First-principles data

Compound  System  Theory  Remark  Lowest removal energy found among the sites, with any ligands supplied by the surface [eV]
Si(110), with one H on each top Si atom, after adsorbing 1.6 HCl per nm²  removal of one surface atom as SiCl2(g), 1.25 nm² cell  HSE06//r²SCAN+rVV10  not checked against measurements; a rebuilt layer, which a real surface needn't reach; an upper bound  1.54
Si0.5Ge0.5(100)-(2×1), with one H on each dimer atom, after replacing 6.5 H per nm² by I  removal of one surface atom as GeI4(g), 1.23 nm² cell  RPBE//r²SCAN+rVV10  not checked against measurements; an upper bound; one random arrangement of the alloy  3.15